DFT results

Si3C4 (space group C2/m) by GFN1-xTB (tight binding) -> hole effective mass (harmonic mean over directions) 0.594 m_0
TcCl₆ (space group P3̄1m) by r2SCAN+rVV10 -> electronic density of states near the Fermi level (within about 0.2 eV) 0.476 states/eV per atom, degree of spin polarisation around EF 99.95 %, maximum atom-resolved spin moment 1.116 μ_B
Ni₂CuSn (space group P4/mmm) by LDA (VWN) -> electronic density of states near the Fermi level (within about 0.2 eV) 0.553 states/eV per atom, average electron speed at the Fermi level 4.666 10⁵ m/s
Cu3Ag2Sn (space group Amm2), +2.4% uniaxial strain along [100] by PET-OMat-S (machine-learned potential) -> V/N 16 A^3/atom